{"compound": "isolated As⁰–Rh⁰ atom pair", "system": "lowest electronic state found, relative to the separate atoms", "method": "scalar-relativistic Hartree-Fock", "remark": "not checked against measurements", "interaction energy ΔE_int at 1.3 Å [eV]": 41.86, "interaction energy ΔE_int at 1.4 Å [eV]": 26.31, "interaction energy ΔE_int at 1.5 Å [eV]": 16.60, "interaction energy ΔE_int at 1.6 Å [eV]": 10.55, "interaction energy ΔE_int at 1.8 Å [eV]": 3.920, "interaction energy ΔE_int at 2 Å [eV]": 1.259}
{"compound": "beta-trisilicon tetranitride", "system": "substitutional P on the N site (PN), 6h N site, neutral, P relaxed off the site", "method": "HSE06 (partly with r2SCAN force constants) + T-matrix", "remark": "not checked against measurements; this method makes the pure crystal's conductivity far too high", "phonon frequency at the scattering resonance [THz]": 4.8}
{"compound": "amorphous In-Zn-O with In:Zn = 1:1", "system": "In atom (with a share of the trapped electrons; neighbours O at 2.22, 2.33 and 2.38 Å; nearest metal Zn at 3.20 Å; 1.74 Å from the defect) at an O vacancy (charge 0; the missing O was bonded to 2 In and 1 Zn; nearest metals In at 1.7 Å, Zn at 2.0 Å, In at 2.2 Å, In at 3.1 Å and Zn at 3.8 Å)", "method": "HSE06 on r2SCAN geometries", "remark": "such values missed their lab check, which had only other elements; a learned potential made the glass", "¹¹⁵In C_Q [MHz]": -259, "asymmetry parameter η of the electric field gradient tensor": 0.62}
{"compound": "gaseous GeFCl3", "system": "name: trichlorofluorogermane", "method": "B2GP-PLYP-D3(BJ)//ωB97X-D3(BJ)", "remark": "not checked against measurements", "adiabatic ionization potential [eV]": 11.66, "VEA [eV]": 0.45, "adiabatic electron affinity (EA_a) [eV]": 1.84, "negative-ion vertical detachment energy [eV]": 3.54}
{"compound": "clean Ir(111)", "system": "Ge atom (in GeH3; bonded to 3 H, and to Ir of the surface) of the adsorbed product of the step GeH4 → GeH3* + H*, coverage 0.98 per nm²", "method": "RPBE ΔSCF on r2SCAN+rVV10 geometries", "remark": "its lab check passed, but had no case like this; a 3p hole stands in for the 3d one; the product may have lower forms", "Ge 3d5/2 binding energy (referenced to the Fermi level, calibrated to one measured line) [eV]": 28.74}
{"compound": "SiO2/Si0.75Ge0.25(001) strained to Si", "system": "O atom (bonded to 1 H at 1.00 Å and 2 Si at 1.82 to 1.83 Å; bonded to the added H; at the interface) at interstitial H (charge +1; 1.0 Å into the amorphous SiO2 from the interface) in a stack", "method": "HSE06 ΔSCF", "remark": "atoms' shifts narrowly missed their lab check; one small model of the interface; the alloy is an ordered stand-in", "O 1s XPS peak shift toward higher binding energy from the average position inside the amorphous SiO2 before the defect is introduced [eV]": 1.70}
{"compound": "CH3NH on Co/Si-terminated CoSi2(110)", "method": "r2SCAN+rVV10//rev-vdW-DF2", "remark": "the same calculation in rev-vdW-DF2 missed its lab check", "ΔE_form with CH4, NH3 and H2 gases as the energy reference [eV]": -0.28}
{"compound": "gaseous CF3NO", "system": "name: trifluoronitrosomethane", "method": "ωB97X-D3(BJ)", "C–F bond length [Å]": 1.328, "C-N internuclear distance [Å]": 1.530, "N-O internuclear distance [Å]": 1.182}